First-principles data

With rev-vdW-DF2, we obtain for the HBr adsorbate on the Al3Sc(111) slab with mixed Al–Sc termination and a pre-existing Br adlayer of 8.6 atoms/nm² (slab area 1.16 × 10⁻¹⁴ cm² per cell) a d(Br–H) in the adsorbate of 1.44 angstrom.